| Compound | Space group | System | experimental value | Theory | Remark | Result |
|---|---|---|---|---|---|---|
| monoclinic NbCu | P2/m, no. 10 | - | - | DFT-PBEsol | - | electronic DOS in a window of about ±0.2 eV centered on the Fermi energy 0.858 states/eV per atom |
| tetragonal BaCaF4 | I4_1/amd, no. 141 | on the lattice of SrCaF4 | - | DFT-HSE06 | - | minimum optical phonon frequency ω_min at the Γ point (imaginary modes negative) 117.3 cm-1 |
| rhombohedral Y2ZnGeO6 | R3, no. 146 | - | - | HISS+SOC | - | bulk modulus K 137 GPa |
| SrCaGe | F-43m | - | - | DFT-HSE06 | - | minimum optical phonon frequency ω_min at the Γ point (imaginary modes negative) 135.7 cm-1 |
| tetragonal Mn2InGe | I4mm, no. 107 | - | - | HSE12s | doubtful: it relaxed to a cell whose proportions differ from the given one's by over 8% | cell volume per atom 20 Å³/atom |
| tetragonal BeNa2SnS4 | I-4, no. 82 | - | - | PET-OMat-S (machine-learned potential) | - | bulk modulus K 35 GPa |
| NaAlH4 | Cmcm | - | - | r2SCAN+D3(BJ)-ATM | - | static dielectric constant κ 6 |
| tetragonal SrMgPtGe2 | I-4m2, no. 119 | +1.5% biaxial strain in the (001) plane | - | DFT-r2SCAN | - | calculated band-gap energy 0.0 eV |
| β-beryllium oxide | - | +1.5% uniaxial strain along [100] | unstrained BeO (P63mc): static permittivity 6.5 (ceramic, at 1 MHz) | DFT-r2SCAN | - | static dielectric constant κ 7 |
| In4Ga2P3As3 | Pmm2 | on the lattice of In4Ga2P3Sb3 | - | DFT-HSE06 | - | calculated direct band gap 0.240 eV |
| La6BiPSe4 | C2/m | - | - | DFT-PBEsol | - | minimum optical phonon frequency ω_min at the Γ point (imaginary modes negative) 69.70 cm-1 |
| rhombohedral InGa5P6 | R3, no. 146 | - | - | GFN1-xTB (tight binding) | - | cell volume per atom 23 Å³/atom |